Calculated properties

## 3C-carborundum (F4̄3m), Nb incorporated on the C sublattice (Nb_C)
r2SCAN results
remark: the spin is unsure
unpaired electrons (charge +3): 0.0
unpaired electrons (charge +2): 1
unpaired electrons (charge +1): 0.0
local moment on the Nb atom (charge +2, in its PAW sphere): 0.38 μB

## the reaction Co(PF3)4* → Co(PF3)3* + PF3* on Si-terminated CoSi2(111)
r2SCAN+rVV10//rev-vdW-DF2 results
remark: this method puts whole depositions too far uphill; the surface itself rearranges
reaction energy (each species adsorbed separately): -2.23 eV

## (0001) face of β-Si₃N₄ bearing 6.0 NH₂ and 6.0 NH per 100 Å², reaction N-H* + SiHCl3 → N-SiCl3* + H2 (first ligand exchange), 1.50 nm² cell
HSE06-D3(BJ)//r2SCAN+rVV10 with a CCSD(T) cluster correction results
remark: r2SCAN+rVV10 missed its lab check on barriers
activation barrier (from the adsorbed state): 1.49 eV
transition-state energy (relative to the separated reactants): 0.80 eV
reverse barrier (from the adsorbed products): 2.07 eV
overall barrier (largest rise from any state to a later one, desorption included): 1.49 eV

## MoOF₄ adsorbed on the Mo(110) surface precovered with 10.7 × 10^14 H atoms/cm², 1.12 nm² cell
optB88-vdW//rev-vdW-DF2 results
remark: the same calculation in rev-vdW-DF2 missed its lab check on clean surfaces
adsorption energy (negative if bound): -3.01 eV

## vacancy-compensated Ca-doped Pca2₁ ZrO₂, Ca on 3.12% of cation sites and vacancies on 1.56% of O sites, (111) film at -1% biaxial strain, one quasi-random Zr31CaO63 cell
PBEsol results
remark: not checked against measurements
lattice constant a: 5.236 Å
lattice constant b: 5.040 Å
lattice constant c: 5.075 Å

## decomposition of adsorbed SiHN(C(CH₃)(NCH₃))(CH₃) to adsorbed SiN(C(CH₃)(NCH₃))(CH₃) and adsorbed H over the Ru/Si-terminated (110) surface of RuSi in the CsCl structure
harmonic transition-state theory on rev-vdW-DF2 results
remark: this method missed its lab check on barriers
log10 of the forward rate constant in s⁻¹ (200 °C): -1.2
log10 of the forward rate constant in s⁻¹ (300 °C): 1.0
log10 of the forward rate constant in s⁻¹ (400 °C): 2.6
log10 of the backward rate constant in s⁻¹ (300 °C, per site at unit coverages): 3.2

## gas-phase reaction InMe2(nPr) → InHMe2 + propene
PBE0-D3(BJ) results
magnitude of the transition state's imaginary frequency: 834 cm-1
C-H distance in the transition state (breaking bond): 1.684 Å
In-C distance in the transition state (breaking bond): 2.377 Å
In-H distance in the transition state (forming bond): 1.873 Å

## O_i defect in amorphous In-Zn oxide, cation ratio In:Zn = 2:1, at a site where it rests at charge 0 as a peroxide ion, with O bonded to In at 2.18 Å, In at 2.28 Å, In at 2.38 Å, In at 2.59 Å, and O bonded to In at 2.23 Å, In at 2.33 Å, In at 2.49 Å
HISS results
remark: a learned potential made the glass; not checked against measurements, and a related check on crystals missed; a single hole may be bound too weakly; one site in one model; a lower form of another sort isn't counted
transition level below conduction band (0/-1): 0.66 eV
transition level below conduction band (-1/-2): 1.50 eV
transition level above valence band (0/-1): 2.12 eV
transition level above valence band (-1/-2): 1.27 eV

## 4-layer stack of H-MoTe2 in AbA BcB CaC AbA stacking, sites lettered from the bottom, anions in capitals, doped by two symmetric gates, carriers at 300 K, atoms held fixed
LDA results
remark: not checked against measurements; rough if the carriers fill a light pocket
Fermi level minus the valence band maximum with 3×10¹³ holes per cm²: 20 meV
Fermi level minus the valence band maximum with 1×10¹³ holes per cm²: 45 meV
Fermi level minus the valence band maximum with 0.3×10¹³ holes per cm²: 76 meV
Fermi level minus the conduction band minimum with 0.3×10¹³ electrons per cm²: -69 meV
Fermi level minus the conduction band minimum with 1×10¹³ electrons per cm²: -36 meV
Fermi level minus the conduction band minimum with 3×10¹³ electrons per cm²: 0 meV

## CH3C(C)(CH2)NH2 adsorbed on Co(0001)
r2SCAN+rVV10//rev-vdW-DF2 results
remark: the same calculation in rev-vdW-DF2 missed its lab check
formation energy (against CH4(g), NH3(g) and H2(g)): 4.30 eV

## gas-phase addition MoO2(acac)2 + H2O → MoO(acac)2(OH)2, acac: acetylacetonate
transition-state theory with Eckart tunneling on ωB97M-V//ωB97X-D3(BJ) results
remark: not checked against measurements; may be far slower at low pressure
log10 of the reaction probability per collision (100 °C, high-pressure limit): -20.6
log10 of the reaction probability per collision (200 °C, high-pressure limit): -17.4
log10 of the reaction probability per collision (300 °C, high-pressure limit): -15.3
log10 of the reaction probability per collision (400 °C, high-pressure limit): -13.8

## Dy-doped wurtzite GaN with Dy on 16.7% of cation sites, stress-free, one quasi-random Ga40Dy8N48 cell
r2SCAN results
remark: the same calculation in r2SCAN+rVV10 missed its lab check
optical permittivity perpendicular to c: 5.78
optical permittivity along c: 5.89

## SiF₂I adsorbed on δ-Ni₂Si(100) (b < a < c setting) with Ni termination
RPBE//rev-vdW-DF2 results
remark: the same calculation in rev-vdW-DF2 missed its lab check; a bond is so stretched that an adsorbate may be little more than its pieces
formation energy (against HF(g), SiH4(g), HI(g) and H2(g)): -4.00 eV

## isolated Au atom on TiN(111) capped with a complete layer of O on the lattice sites of the next N layer
transition-state theory on r2SCAN+rVV10 results
remark: this method missed its lab check on barriers; the adatom is metastable, as it's lower once it enters or rearranges the surface; an idealized termination; the prefactor is assumed, and may be tenfold off; only a scale, as the barrier is under 3 kT
rate per path of hopping in the easiest direction (100 °C): 6.5e+11 s⁻¹
rate per path of hopping in the easiest direction (250 °C): 1.8e+12 s⁻¹
rate per path of hopping in the easiest direction (400 °C): 3.5e+12 s⁻¹

## dissociation of adsorbed CH₃CH(C)NCHCNCCH₂ into adsorbed CH₃CH(C)NCHCNCCH and H on Ni(111)
harmonic transition-state theory on rev-vdW-DF2 results
remark: this method missed its lab check on barriers; close to its periodic image, so may depend on the cell's size
log10 of the forward rate constant in s⁻¹ (200 °C): 7.6
log10 of the forward rate constant in s⁻¹ (300 °C): 8.6
log10 of the forward rate constant in s⁻¹ (400 °C): 9.3
log10 of the backward rate constant in s⁻¹ (300 °C, per site at unit coverages): 6.7

## an O vacancy in amorphous InGaZnO4 (cooled at 270 K/ps), 168-atom sample no. 2, Fermi level at the conduction band minimum, against ½O2
HISS results
remark: a learned potential made the glass; not checked against measurements; corrected for the glass's own relaxation
lowest formation energy plus long-range migration barrier (charge +2): 4.80 eV

## pre-reaction complex of the gas-phase ligand exchange IrCl(CO)₃ + BH₃ → IrH(CO)₃ + BH₂Cl, singlet
ωB97M-V//ωB97X-D3(BJ) results
remark: not checked against measurements
enthalpy at 298 K relative to the separated reactants: -35.8 kJ/mol

## the gas-phase dissociation GeH2(vinyl)⁺ → GeH2⁺ (as loosely held pieces) + C2H3
ωB97M-V//ωB97X-D3(BJ) results
remark: not checked against measurements
dissociation energy at 0 K: 4.15 eV

## splitting of surface-bound OH into adsorbed hydrogen and oxygen atoms on Ru(101̄5)
rev-vdW-DF2 results
O-H distance in the transition state (breaking bond): 1.42 Å
magnitude of the transition state's imaginary frequency (rigid slab): 1323 cm-1
net Bader charge on the adsorbate in the transition state: -0.75 e
zero-point correction to the forward barrier: -0.21 eV

## Σ75 (7-51)[11-2] symmetric tilt grain boundary in diamond-cubic Si
r2SCAN results
remark: not checked against measurements
grain boundary energy: 0.507 J/m²
excess volume per area: 0.04 Å

## 2H-aluminium nitride, In incorporated on the Al sublattice (In_Al), neutral, averaged over directions
PBEsol (partly with r2SCAN force constants) + T-matrix and Boltzmann transport results
remark: the same calculation in r2SCAN missed its lab check
lattice thermal conductivity at 300 K (1e17 defects/cm³): 311 W/(m K)
lattice thermal conductivity at 300 K (1e18 defects/cm³): 297 W/(m K)
lattice thermal conductivity at 300 K (1e19 defects/cm³): 241 W/(m K)
lattice thermal conductivity at 300 K (1e20 defects/cm³): 128 W/(m K)
lattice thermal conductivity at 300 K (1e21 defects/cm³): 39.0 W/(m K)

## H_i point defect near the interface of a-HfO₂ on a-SiO₂, 5.5 Å into the amorphous HfO2 from interface 2, bonded to 1 O at charge +2, bonded to 3 Hf at charge -1
HSE06 results
remark: one site in one model
net spin moment (charge state +1): 0.00 μB
length of the H atom's shortest bond, to O (charge state +1): 0.991 Å
intrinsic atomic orbital (IAO) charge of the H atom (charge state +1): 0.37 e

## clean NiSi(010) (Pnma setting, b the shortest axis), F atom (in CF; bonded to C) of reacted CF2 (split into CF (on Ni and Si) and F (on Si)), coverage 0.89 per nm²
RPBE ΔSCF on r2SCAN+rVV10 geometries results
remark: not checked against measurements; the thin slab distorts; the surface is metastable, as it has a lower form; other products may be lower
core-level F 1s binding-energy shift (relative to F bonded to C in gaseous CF2, after adding the adsorbate-free surface's work function): -5.69 eV

## (010)-oriented β-Ga₂O₃ with a hydroxylated surface, 5.8 terminal and 5.8 bridge-bonded OH per nm², reaction (O)2GaMe* + H2O → (O)2Ga(OH)* + CH4 (co-reactant's ligand exchange; following O-H* + GaMe3 → O-GaMe2* + CH4 and then O-H* + O-GaMe2* → (O)2GaMe* + CH4; the grafted Ga is bonded to two O and two OH of the surface), 1.37 nm² cell
transition-state theory on RPBE//r2SCAN+rVV10 results
remark: r2SCAN+rVV10 missed its lab check on barriers; a higher saddle may lie on the way; a lower path may exist; the barrier may be largely the molecule's release from another site
log10 of the rate of crossing the barrier in s⁻¹ (from the gas at 1 Torr, per free site, 200 °C): -10.1
log10 of the rate of crossing the barrier in s⁻¹ (from the gas at 1 Torr, per free site, 300 °C): -8.1
log10 of the rate of crossing the barrier in s⁻¹ (from the gas at 1 Torr, per free site, 400 °C): -6.7
log10 of the rate constant of crossing the barrier in s⁻¹ (from the adsorbed state, 100 °C): -5.5
log10 of the rate constant of crossing the barrier in s⁻¹ (from the adsorbed state, 200 °C): -1.7
log10 of the rate constant of crossing the barrier in s⁻¹ (from the adsorbed state, 300 °C): 0.8

## gas-phase dissociative ionization e⁻ + GaH(NEtMe) → GaH + NEtMe⁺ (rearranged) + 2 e⁻
ωB97M-V//ωB97X-D3(BJ) results
remark: not checked against measurements
thermochemical threshold energy at 0 K: 6.70 eV

## amorphous Ga-Zn mixed oxide with a molar Ga-to-Zn ratio of 5:1, O atom (bonded to 2 Ga and 1 Zn; 2.77 Å from the defect) at an O vacancy holding one H (charge -1; as H on metal; the missing O was bonded to 3 Ga; nearest metals Ga at 1.3 Å, Ga at 2.0 Å, Ga at 2.4 Å, Ga at 3.0 Å and Ga at 3.5 Å)
LAK on r2SCAN geometries results
remark: such values missed their lab check; a learned potential made the glass; metals trap two of the electrons, and in HSE06 such forms are almost never as stable as charge +1
quadrupole coupling C_Q of ¹⁷O: -4.53 MHz

## product complex of the gas-phase ligand exchange MoO2(acac)2 + Si2H6 → MoH(O)2(acac) + CH3C(O)CHC(CH3)OSiH2SiH3, singlet; acac: acetylacetonate
r2SCAN-D4//ωB97X-D3(BJ) results
remark: not checked against measurements
enthalpy at 298 K relative to the separated reactants: 49.3 kJ/mol

## HfO₂/SiO₂/Si₀.₇₅Ge₀.₂₅(001) (channel strained to Si), O atom (bonded to 4 Hf at 2.11 to 2.32 Å; 1.9 Å into the amorphous HfO2 from the SiO2/HfO2 interface nearest the channel's upper face) in a stack
PBEsol ΔSCF on HSE06 geometries results
remark: atoms' shifts narrowly missed their lab check; one small model of the interface; the alloy is an ordered stand-in; a final state kept from drawing electrons into an empty level; includes this model's interface dipole
core-level O 1s binding-energy shift (relative to the mean line inside the amorphous SiO2 on the channel's upper face): -1.15 eV
initial-state part of the O 1s shift (relative to the mean line inside the amorphous SiO2 on the channel's upper face): 0.06 eV
final-state (screening) part of the O 1s shift (relative to the mean line inside the amorphous SiO2 on the channel's upper face): -1.21 eV

## Σ37 (743)[-111] symmetric tilt grain boundary in bcc W
RPBE results
remark: not checked against measurements; may depend on the cell's size
work of separation: 4.85 J/m²

## gaseous Al(allyl)Me2, name: (allyl)dimethylaluminium
ωB97X-D3(BJ) results
Hirshfeld charge on the Al atom: 0.49 e
Hirshfeld charge on the allyl ligand: -0.10 e
Hirshfeld charge on each methyl ligand: -0.20 e

## wurtzite zinc monoxide, Au incorporated on the Zn sublattice (Au_Zn), charge -1, atom: O with 3 Zn at 1.90 to 1.91 Å, 2.7 Å from the defect
r2SCAN ΔSCF results
remark: such values missed their lab check
core-level O 1s binding-energy shift (relative to the perfect crystal): -1.32 eV
initial-state part of the O 1s shift (relative to the perfect crystal): -1.21 eV
final-state (screening) part of the O 1s shift (relative to the perfect crystal): -0.11 eV

## amorphous phase of In-Ga-Zn-O with 5:1:3 cation stoichiometry, O atom (bonded to 3 In at 2.02 to 2.08 Å), defect-free, quenched sample 1
r2SCAN results
remark: such values missed their lab check; a learned potential made the glass
quadrupole coupling C_Q of ¹⁷O: 4.93 MHz
field-gradient asymmetry η: 0.26